DFT results

formula & symmetry & case & functional & energy relative to the unstrained cell [meV/atom] & mean in-plane stress, positive in tension [GPa] \\
\hline
Cr2Mn & C2/m & -1.5% biaxial strain in the (010) plane & PET-OMat-S (machine-learned potential) & 5.961 & -5.760 \\